Calculated properties

Q: What does RPBE give for tungsten diffusion in bulk body-centered cubic molybdenum (remark: the same calculation in r2SCAN missed its lab check)?
A: The E_m of the substitutional W–Mo vacancy pair is 1.45 eV.